DFT results

According to r2SCAN meta-GGA, LiPd₂P [Fm3̄m, cubic] has a volume of 13.0 Å³ per atom.